DFT results

formula  space group  system  functional  remark  average phonon-defect scattering rate at 1.5 THz [ns⁻¹]  average phonon-defect scattering rate at 2 THz [ns⁻¹]  average phonon-defect scattering rate at 3 THz [ns⁻¹]  average phonon-defect scattering rate at 4 THz [ns⁻¹]  average phonon-defect scattering rate at 6 THz [ns⁻¹]  average phonon-defect scattering rate at 8 THz [ns⁻¹]
alpha-Ga2O3  R-3c  As on O's site, charge +5, As relaxed off the site, like an interstitial beside a vacancy, no free-carrier scattering, 1e20 defects/cm³  r2SCAN + T-matrix and Boltzmann transport  this method missed its lab check on dopants that give free carriers; the defect's scattering is probably a little low; rough, as a distortion around the defect is nearly unstable  220  140  340  250  260  280